First-principles data

r²SCAN gives a (100)-oriented surface of Rb31SrLaTi7O32 (space group P1) (remark: may be polar) a surface energy of 0.46 J/m2.